Cs3PtI (R3c) by r2SCAN+rVV10 => calculated band gap 1.54 eV